one Li atom adsorbed on 4% biaxially tensile-strained free-standing pristine graphene; RPBE on r2SCAN+rVV10 geometries (remark: the same calculation in r2SCAN+rVV10 missed its lab check); binding energy (at its deepest site, against the free atom, positive if bound) 1.40 eV; energy relative to the free atom (at the transition state for passing through) 4.53 eV